Within HSE, Se on O's site in monoclinic HfO2 [P21/c] (charge +1, spin 1/2, on the O site with 3 Hf at a mean 2.08 Å, about C1 symmetry, nucleus: Se with 2 O at 2.44 to 2.55 Å and 4 Hf at 2.49 to 2.91 Å, part of the defect and with the most spin) (remark: this charge is never the stable one; the isotropic part lacks core polarization; in a test radical the isotropic part was over 25% off the all-electron value) is found to have a principal ⁷⁷Se hyperfine value (smallest in size) of -308 MHz, a principal ⁷⁷Se hyperfine value (middle in size) of -314 MHz and a principal ⁷⁷Se hyperfine value (largest in size) of 661 MHz.